First-principles data

Ir in place of one Ti atom 1.3 Å below the Si-terminated C49-TiSi2(021) surface, axes a < c < b / rev-vdW-DF2 (remark: the real surface would probably be partly covered by its own adatoms) / vertical position of Ir above the clean surface's outermost atoms -1.57 Å / Ir offset from the lattice site 0.39 Å / distance from the iridium atom to its nearest silicon neighbor 2.41 Å / q_Bader(Ir) -1.38 e / Δr_max (host atoms) 0.38 Å
substitutional Ir atom in the top layer of Ta(110) / rev-vdW-DF2 / vertical position of Ir above the clean surface's outermost atoms -0.20 Å / Ir offset from the lattice site 0.20 Å / distance from the iridium atom to its nearest tantalum neighbor 2.62 Å / q_Bader(Ir) -1.53 e / Δr_max (host atoms) 0.05 Å
one iridium atom incorporated on the titanium sublattice of Ti5Si3 at 3.8 Å below the Si/Ti-terminated (0001) face / rev-vdW-DF2 / vertical position of Ir above the clean surface's outermost atoms -3.84 Å / Ir offset from the lattice site 0.01 Å / distance from the iridium atom to its nearest silicon neighbor 2.55 Å / distance from the iridium atom to its nearest titanium neighbor 2.58 Å / q_Bader(Ir) -1.51 e / Δr_max (host atoms) 0.09 Å